Formula; Symmetry; Functional; Result; experimental value
diboron trisulfide; P63/m; r²SCAN+rVV10; "density ρ 1.91 g/cm^3; energy relative to competing phases 20 meV/atom; cohesive energy E_c 4.83 eV atom⁻¹"; "B2S3 (amorphous, vitreous): density = 1.55 g/cm³; B2S3 (phase not stated): cohesive energy = 4.4 eV per atom (heats of formation)"
table salt; -; r²SCAN+rVV10; "density ρ 2.25 g/cm^3; cohesive energy E_c 3.37 eV atom⁻¹"; density = 2.2 g/cm³ (rocksalt, 298 K), cohesive energy = 640 kJ/mol, or 3.32 eV per atom (enthalpy of atomization)
K2SiP2; Ibam; r2SCAN; "density ρ 2.06 g/cm^3; energy relative to competing phases -107 meV/atom; cohesive energy E_c 3.24 eV atom⁻¹"; -
HgCdI4; P-4m2; vdW-DF-cx; "density ρ 5.68 g/cm^3; energy relative to competing phases 15 meV/atom"; -
mercury(II) iodide; P63mc; r²SCAN+rVV10; "density ρ 6.29 g/cm^3; cohesive energy E_c 1.45 eV atom⁻¹"; HgI2 (P42/nmc): density = 6.257 g/cm³ (specific gravity), cohesive energy = 1.31 eV per atom (heats of formation)
silver(I) bromide; F-43m; r2SCAN; "density ρ 5.12 g/cm^3; energy relative to competing phases 32 meV/atom; cohesive energy E_c 2.52 eV atom⁻¹"; AgBr (Fm-3m): density = 6.47 g/cm³ (single crystal, 293 K), cohesive energy = 119 kcal/mol (total bonding energy per mole of formula units)
KNaSn; P63/mmc; r²SCAN+rVV10; "density ρ 3.22 g/cm^3; energy relative to competing phases 156 meV/atom; cohesive energy E_c 1.96 eV atom⁻¹; density of states at the Fermi energy 0.57 per eV per atom"; -
CsGaI3; P-3m1; r²SCAN+rVV10; "density ρ 4.46 g/cm^3; cohesive energy E_c 2.72 eV atom⁻¹"; -
germanium(II) chloride; Pnma; r²SCAN+rVV10; "density ρ 3.20 g/cm^3; energy relative to competing phases 28 meV/atom; cohesive energy E_c 3.16 eV atom⁻¹"; -
GaTeCl; Pca21; r²SCAN+D4; "density ρ 4.21 g/cm^3; energy relative to competing phases 21 meV/atom"; GaTeCl (phase not stated): density = 4.17 g/cm³
TlBiSF2; P3m1; r²SCAN+rVV10; "density ρ 7.44 g/cm^3; energy relative to competing phases 62 meV/atom; cohesive energy E_c 3.55 eV atom⁻¹"; -
Li5Pb; P-3m1; r2SCAN; "density ρ 3.56 g/cm^3; cohesive energy E_c 2.07 eV atom⁻¹; density of states at the Fermi energy 0.41 per eV per atom"; -
RhCuH4; P4/mmm; r2SCAN; "density ρ 7.16 g/cm^3; cohesive energy E_c 2.99 eV atom⁻¹; density of states at the Fermi energy 0.083 per eV per atom"; -
CaTcSi; P4/nmm; r²SCAN+rVV10; "density ρ 4.53 g/cm^3; energy relative to competing phases 82 meV/atom; cohesive energy E_c 4.98 eV atom⁻¹; density of states at the Fermi energy 0.52 per eV per atom"; -
ScCu2Si2; I4/mmm; r²SCAN+rVV10; "density ρ 5.27 g/cm^3; energy relative to competing phases -35 meV/atom; cohesive energy E_c 4.96 eV atom⁻¹; density of states at the Fermi energy 0.20 per eV per atom"; -
K2Nb2Si3O12; P-6; r2SCAN; "density ρ 2.95 g/cm^3; energy relative to competing phases 101 meV/atom; cohesive energy E_c 6.12 eV atom⁻¹"; -
KNiO2; I-42d; r²SCAN+U; density ρ 3.63 g/cm^3; -
titanium monosilicide; P213; PBE; "density ρ 4.10 g/cm^3; energy relative to competing phases 282 meV/atom; cohesive energy E_c 5.41 eV atom⁻¹; density of states at the Fermi energy 0.99 per eV per atom"; TiSi (orthorhombic, Pnma): density = 4.34 g/cm³ (printed as specific gravity)
BaPd2H4; I4/mmm; r2SCAN; "density ρ 5.38 g/cm^3; cohesive energy E_c 3.14 eV atom⁻¹; density of states at the Fermi energy 0.133 per eV per atom"; -
K2MoO4(CO2); C2; r2SCAN; "density ρ 2.51 g/cm^3; cohesive energy E_c 5.17 eV atom⁻¹"; -
ZnPt(CN)4; P42/mcm; r2SCAN; "density ρ 3.14 g/cm^3; energy relative to competing phases 225 meV/atom; cohesive energy E_c 5.58 eV atom⁻¹"; -
Ag3PSe4; Pmn21; r2SCAN; "density ρ 5.71 g/cm^3; energy relative to competing phases 2 meV/atom; cohesive energy E_c 2.92 eV atom⁻¹"; -
TcPoS; F-43m; r2SCAN; "density ρ 8.15 g/cm^3; energy relative to competing phases -118 meV/atom; cohesive energy E_c 4.30 eV atom⁻¹; density of states at the Fermi energy 0.11 per eV per atom"; -
Mo2P3; P63/mmc; r2SCAN; "density ρ 6.07 g/cm^3; cohesive energy E_c 4.88 eV atom⁻¹; density of states at the Fermi energy 0.148 per eV per atom"; -